Formula & Symmetry & Functional & Result \\
\hline
orthorhombic TaFeO$_4$ & Pnc2 & r2SCAN+U & electron effective mass along b 4.6 mₑ; electron effective mass m$_e$* along the a direction 21 mₑ \\
monoclinic Co$_2$TiHfSb$_2$ & Pm & r²SCAN & electron effective mass along a direction 4° from the reciprocal axis c* 1.6 mₑ; effective mass m$_n$* for electrons 4° away from the a axis 1.7 mₑ; electron effective mass along b 1.7 mₑ \\
monoclinic BaTeO$_3$ & P2$_1$ & r²SCAN & electron effective mass along b 2.2 mₑ; effective mass m$_n$* for electrons 8° away from the a axis 4.5 mₑ; electron effective mass along a direction 8° from the reciprocal axis c* 9.7 mₑ \\
orthorhombic ScSeCl & Pmmn & r2SCAN+rVV10 & electron effective mass m$_e$* along the a direction 1.2 mₑ; electron effective mass along b 1.4 mₑ; electron effective mass m$_e$* along the c direction 2.3 mₑ \\
monoclinic Rb$_3$CmO$_4$ & P2/c & r²SCAN & electron effective mass at 12° from [101] 2.7 mₑ; electron effective mass along b 4.5 mₑ; electron effective mass at 8° from [10$\bar{1}$] 7.2 mₑ \\
triclinic NaBrCl$_3$ & P1 & r2SCAN+rVV10 & effective mass of electrons in the [110] direction 0.75 mₑ; electron effective mass at 6° from [101] 38 mₑ \\
RbTlCoO3 & P-1 & r2SCAN+U & electron effective mass m* along a direction tilted 11° from the reciprocal axis a* 0.41 mₑ; electron effective mass along a direction 11° from the reciprocal axis c* 0.55 mₑ; electron effective mass at 6° from the b axis 0.62 mₑ \\
orthorhombic CuNa$_2$H$_3$ & Cmce & r²SCAN & electron effective mass m$_e$* along the c direction 0.54 mₑ; electron effective mass m$_e$* along the a direction 0.63 mₑ; electron effective mass along b 2.2 mₑ \\
K2Cr2SiSe6 & C2/m & r2SCAN+rVV10 & electron effective mass along b 1.3 mₑ; electron effective mass m$_e$* along the a direction 1.9 mₑ; m$_e$* (⊥ ab) 19 mₑ \\
monoclinic SnGaBrCl$_4$ & C2/m & r2SCAN+rVV10 & electron effective mass along b 0.35 mₑ; electron effective mass along a direction 17° from the reciprocal axis c* 2.2 mₑ; effective mass m$_n$* for electrons 17° away from the a axis 6.6 mₑ \\
monoclinic CeNa$_2$K$_2$O$_4$ & C2/m & r²SCAN & electron effective mass along b 12 mₑ \\
monoclinic ZnCd$_5$Br$_{12}$ & C2/m & r2SCAN+rVV10 & electron effective mass m$_e$* along the a direction 0.28 mₑ; electron effective mass along b 0.28 mₑ; m$_e$* (⊥ ab) 0.31 mₑ \\